Calculated properties

With DD-PBE0 on HSE06 geometries, we obtain for Cd on Si's site in 4H-SiC (space group P63mc) (4H polytype, charge +1, spin 3/2, on the hexagonal site of Si, about C3v symmetry) (remark: such values missed their lab check; not corrected for spin contamination; values under 150 MHz may be the supercell's) an axial ZFS DSS from the spin-spin interaction alone of 81 MHz and a magnitude of the zero-field splitting parameter E (spin-spin contribution only) of 0.00 MHz.
With rev-vdW-DF2, we obtain for an ordered monolayer of the phosphonic acid C6H2F5O3P (R-PO(OH)2 → RPO3H* + ½ H2, R = pentafluorophenyl) on bare Au(111) (2.75 molecules per nm², 1 per cell) (remark: without the herringbone reconstruction) a mean number of adsorbate–substrate bonds of 2 per molecule and an average O–Au bond length (molecule–surface) of 2.33 Å.